Computed values

hexagonal BN, $\mathrm{Be_{B}}$–$\mathrm{Be_{B}}$ complex, at the measured lattice, charge -1, spin 1/2, about C2 symmetry, nucleus: B with 3 N at 1.42 to 1.45 Å, 3.13 Å from the atom with the most spin / hybrid DFT (HSE06) (remark: in a test radical the isotropic part was over 25% off the all-electron value) / isotropic ¹¹B hyperfine coupling constant: -0.76 MHz / b(¹¹B) (A∥ = a + 2b): -0.49 MHz